Compound & Symmetry & Case & Functional & Remark & Result \\
\hline
Si$_{4}$O$_{5}$N$_{2}$ in non-crystalline form & - & reaction Si-N + H2 → Si-H + H-N of one molecule with one Si-N bond, for a single 1.8 Å bond selected for its low transition-state energy, attacked Si coordinated by 3 N and 1 O, leaving N by 3 Si at 88° and 129° to that bond & PBE0-D3(BJ) on r2SCAN+rVV10 geometries & not checked against measurements; a learned potential made the glass & E(pre-reaction complex) − E(empty glass) − E(free molecule) -0.15 eV \\
α-AlF$_{3}$ & - & tungsten-for-aluminum substitution & DD-RSH-CAM & spin-orbit coupling matters here, and is left out; less sure for a partly filled d or f shell; a charge may not be stable; the host's gap may be too wide & ε(3-/2-) − E$_{v}$ 15.09 eV; E$_{c}$ − ε(3-/2-) 0.43 eV; ε(4-/3-) − E$_{v}$ 15.11 eV; E$_{c}$ − ε(4-/3-) 0.42 eV \\
tetragonal IrO$_{2}$ & P4$_{2}$/mnm & iron-for-iridium substitution & PBEsol on r2SCAN geometries & not checked against measurements & defect formation energy of dissolved Fe, chemical potentials fixed by bulk Fe and bulk Ir -1.01 eV \\
antipolar orthorhombic (Pbca) ZrO2 & - & clamped to the polar phase's (101) plane at -1% biaxial strain, in its own lowest orientation & HSE06 on r2SCAN+rVV10 geometries & not checked against measurements & ΔE vs. polar Pca21 film -11.4 meV per formula unit \\
O at the Σ17 (530)[001] symmetric tilt boundary in bcc W & - & solute coverage of one atom per 0.88 nm² & RPBE & only its sign in r2SCAN was checked against measurements & free-surface minus interface segregation energy per solute atom (Rice-Wang, negative = embrittling), with the most stable site on either fracture surface -2.89 eV \\
aqueous cleavage of the Si-N bond of Si(OPO(OH)2)(OH)2-NHSiH3 (a cluster model of nitride in phosphoric acid) by water (helped by NH3) & - & extra explicit waters: 3, etchant: 1 M, mechanism: associative & ωB97M-V/SMD//B3LYP-D4 & this method missed its lab check; ωB97M-V's Si-N barriers are far below those from measured etch rates & gas-phase electronic contribution to ΔG‡ at 25 °C 107.6 kJ/mol; solvation part of ΔG$_{act}$ (continuum model, T = 25 °C) -56.1 kJ/mol; zero-point correction to the Gibbs free energy barrier at 25 °C 0.7 kJ/mol; thermal enthalpy contribution to the Gibbs free energy of activation at 25 °C -1.3 kJ/mol; entropic contribution (−TΔS‡) to the Gibbs free energy of activation at 25 °C 2.2 kJ/mol \\
hydroxylated h-La$_{2}$O$_{3}$(0001) with 10.0 OH nm⁻² & - & C atom (in C6H16N2Zr; bonded to 3 H and C; one of 2 alike) of the adsorbed product of the step O-H* + O-Zr(NEtMe)3* → (O)2Zr(NEtMe)2* + HNEtMe (earlier: Zr(NEtMe)4 binds at O-H and loses NEtMe as HNEtMe), surface concentration Γ = 0.83 nm⁻² & HSE06 ΔSCF on r2SCAN+rVV10 geometries & not checked against measurements; one of several forms of this termination; the surface is metastable, as it has a lower form; the product may have lower forms; a little less sure, as it converged slowly & C 1s CLS referenced to C bonded to 3 H and C in the free Zr(NEtMe)4 molecule -1.50 eV \\
zinc-blende BP & F-43m & strontium-for-boron substitution & r2SCAN with HSE06 band edges & not converged with the cell's size; this method missed its lab check on levels & E$_{ZPL}$ (hole capture, initial charge -1) 1.17 eV \\